First-principles data

Crystal; Space group; System; Theory; Remark; Result; experiment
La2NiAg; P21/m, no. 11; neutral silver-on-lanthanum antisite (Ag_La) (next to 3 Ag and 4 Ni), 32-atom host supercell, chemical potentials taken from the elemental phases; HSE06 hybrid DFT; doubtful: it includes the strain energy of another functional's geometry; ΔEf 0.85 eV; -
SrCF; C2/m; -; DFT-LDA; -; bulk modulus K 66 GPa; -
Y5Si3; I4/mcm, no. 140; neutral yttrium vacancy (V_Y) (8-fold site), supercell of 32 atoms; GGA-PBEsol; doubtful: it relaxed to a cell whose proportions differ from the given one's by over 8%; DOS near EF (about ±0.4 eV) 0.949 states/eV per atom; -
CsTiTeSe; Cc, no. 9; -; PBE0; -; bulk modulus K 12 GPa; -
Mn2Pt6Ni (010); Fmmm, no. 69; 11.3 Å thick film; HSE06 hybrid DFT; "not the ground state; doubtful: it includes the strain energy of another functional's geometry"; γ_surf 1.59 J m⁻²; -
strontium hexafluorotitanate (SrTiF6); R-3m, no. 166; (11-20) surface, 3.6 Å thick film; r2SCAN meta-GGA; -; calculated minimum direct band gap 5.296 eV; -
B-type scandia; -; -; HSE06 hybrid DFT; -; "calculated maximum gap around the Fermi energy 5.263 eV; calculated occupied-unoccupied gap 5.263 eV"; Sc2O3 (Ia-3): band gap 6.0 eV (approximate)
ScNiAl4 (110); P21/m, no. 11; 3.8 Å thick film; GGA-PBEsol; doubtful; DOS near EF (about ±0.2 eV) 0.690 states/eV per atom; -
Sr7H12Br2; P-6, no. 174; neutral bromine vacancy (V_Br) (23-fold site), supercell of 63 atoms; HSE06 hybrid DFT; -; "mean outward displacement of first-shell atoms from the defect site -0.018 Å; maximum host-atom displacement Δr_max 0.044 Å"; -
Ba2CdB2O6; -; (100) film, about 8 Å thick, with Sr for the outermost Ba; r2SCAN meta-GGA; -; electron affinity 1.69 eV; -
YSc4AlN6; Pm, no. 6; neutral nitrogen vacancy (V_N) (next to 6 Sc), 24-atom host supercell, chemical potentials taken from the elemental phases; r2SCAN+D3(BJ); -; ΔEf 4.46 eV; -
GdCuO3; Pnma; (100) surface, 9.4 Å film; HISS; -; net magnetic moment μ 1.40 μB per atom; -